First-principles data

r²SCAN predicts that Ti$_5$Fe$_4$Rh [P4/mmm, tetragonal] (remark: doubtful) has a transverse speed of sound in a polycrystal of 3.187 km/s and an elastic Debye temperature of 434.3 K.
MACE-MPA-0 (machine-learned potential) predicts that Fe$_3$CoPtNi$_5$ [Pm, monoclinic] has a transverse speed of sound in a polycrystal of 3.008 km/s and an elastic Debye temperature of 439.0 K.
MACE-MPA-0 (machine-learned potential) predicts that Ba4Ti4P7N [I-42m] has a transverse speed of sound in a polycrystal of 2.059 km/s and an elastic Debye temperature of 237.5 K.
MACE-MPA-0 (machine-learned potential) gives Zr$_2$TeSe$_3$ [Cm, monoclinic] a transverse speed of sound in a polycrystal of 2.056 km/s and an elastic Debye temperature of 241.3 K.
SevenNet-0 (machine-learned potential) gives Fe$_{12}$Si$_3$Ge [Pm$\bar{3}$m, cubic] a transverse speed of sound in a polycrystal of 2.506 km/s and an elastic Debye temperature of 376.0 K.
MEAM (force field) predicts that MnFe$_3$Co$_{10}$ [Pm, monoclinic] has a transverse speed of sound in a polycrystal of 2.947 km/s and an elastic Debye temperature of 438.5 K.
MACE-MPA-0 (machine-learned potential) gives CdHg2Zn3Te6 [P31m] a transverse speed of sound in a polycrystal of 1.616 km/s and an elastic Debye temperature of 167.6 K.
PET-OMAD-S (machine-learned potential) predicts that Mg$_5$PdIn$_2$ [I4/mmm, tetragonal] has a transverse speed of sound in a polycrystal of 2.264 km/s and an elastic Debye temperature of 278.0 K.
EAM (force field) gives Ag5CuAu2 [Pmm2] a transverse speed of sound in a polycrystal of 1.668 km/s and an elastic Debye temperature of 220.2 K.
GGA-PBEsol predicts that Cs$_3$KAu$_4$ [Im$\bar{3}$m, cubic] has a transverse speed of sound in a polycrystal of 1.075 km/s and an elastic Debye temperature of 109.1 K.
HSE predicts that Be3HgTeS3 [R3m] has a transverse speed of sound in a polycrystal of 2.750 km/s and an elastic Debye temperature of 342.7 K.
PET-OMat-S (machine-learned potential) predicts that Pt$_2$CoPdNi$_{12}$ [Fmm2, orthorhombic] has a transverse speed of sound in a polycrystal of 2.534 km/s and an elastic Debye temperature of 372.2 K.
GGA-PBEsol predicts that Co$_3$CuAl$_2$ [P3m1, trigonal] has a transverse speed of sound in a polycrystal of 3.185 km/s and an elastic Debye temperature of 467.3 K.
PET-OMAD-S (machine-learned potential) predicts that Ba$_4$Zn$_2$PNAs$_2$ [Pm, monoclinic] has a transverse speed of sound in a polycrystal of 1.778 km/s and an elastic Debye temperature of 194.8 K.
PET-OMat-S (machine-learned potential) predicts that Nb$_2$Cr$_6$Sn [Immm, orthorhombic] has a transverse speed of sound in a polycrystal of 2.980 km/s and an elastic Debye temperature of 411.6 K.
MACE-MPA-0 (machine-learned potential) gives LaYNi$_7$ [R3m, rhombohedral] a transverse speed of sound in a polycrystal of 2.537 km/s and an elastic Debye temperature of 345.2 K.
SevenNet-l3i5+D3(BJ) (machine-learned potential) predicts that SrCa4MgO6 [C2/m] has a transverse speed of sound in a polycrystal of 4.271 km/s and an elastic Debye temperature of 590.1 K.
GGA-PBEsol predicts that Ba$_2$Ag$_2$S$_2$Se [C2/m, monoclinic] has a transverse speed of sound in a polycrystal of 1.897 km/s and an elastic Debye temperature of 209.8 K.
r²SCAN predicts that CsKLiAlH$_6$ [F$\bar{4}$3m, cubic] has a transverse speed of sound in a polycrystal of 2.460 km/s and an elastic Debye temperature of 342.1 K.
PET-MAD-S 1.6 (machine-learned potential) predicts that Mg2Pd3AuZn10 [Cm] has a transverse speed of sound in a polycrystal of 1.926 km/s and an elastic Debye temperature of 259.6 K.
MACE-MPA-0 (machine-learned potential) predicts that NaAg3ZrSe3S [R3m] has a transverse speed of sound in a polycrystal of 1.463 km/s and an elastic Debye temperature of 161.6 K.
PET-OMat-S (machine-learned potential) predicts that Ga$_8$S$_8$TeSe$_3$ [Pmm2, orthorhombic] has a transverse speed of sound in a polycrystal of 2.245 km/s and an elastic Debye temperature of 248.6 K.
r²SCAN predicts that Mg$_4$Hf$_4$Sb$_3$As [Amm2, orthorhombic] has a transverse speed of sound in a polycrystal of 2.344 km/s and an elastic Debye temperature of 275.9 K.
PET-MAD-S 1.6 (machine-learned potential) gives Nb$_4$Pd$_8$TlInGa$_2$ [Fmmm, orthorhombic] a transverse speed of sound in a polycrystal of 1.985 km/s and an elastic Debye temperature of 262.0 K.
PET-OMat-S (machine-learned potential) gives Ir$_{10}$CoAu [C2/m, monoclinic] a transverse speed of sound in a polycrystal of 2.748 km/s and an elastic Debye temperature of 373.3 K.
SevenNet-0 (machine-learned potential) predicts that Zr$_2$TiCo$_6$P$_6$ [Fmmm, orthorhombic] has a transverse speed of sound in a polycrystal of 2.367 km/s and an elastic Debye temperature of 340.7 K.
PET-OMAD-S (machine-learned potential) gives Al$_4$InGaN$_2$As$_4$ [Cm, monoclinic] a transverse speed of sound in a polycrystal of 2.779 km/s and an elastic Debye temperature of 346.4 K.
PET-OMat-S (machine-learned potential) predicts that Ca$_2$Mn$_2$VO$_8$ [C2, monoclinic] has a transverse speed of sound in a polycrystal of 3.721 km/s and an elastic Debye temperature of 539.0 K.
r²SCAN gives Hf3Zr3Zn2O2 [Cm] a transverse speed of sound in a polycrystal of 3.005 km/s and an elastic Debye temperature of 390.0 K.
PET-OMat-S (machine-learned potential) predicts that CrNi$_3$Mo$_4$B$_4$ [Aem2, orthorhombic] has a transverse speed of sound in a polycrystal of 3.602 km/s and an elastic Debye temperature of 545.2 K.
PET-OMAD-S (machine-learned potential) gives Ba$_2$Mg$_2$AlGa [Imma, orthorhombic] a transverse speed of sound in a polycrystal of 1.780 km/s and an elastic Debye temperature of 189.3 K.
r²SCAN gives FeCo$_5$Ga$_4$ [P4/mmm, tetragonal] (remark: doubtful) a transverse speed of sound in a polycrystal of 3.184 km/s and an elastic Debye temperature of 467.2 K.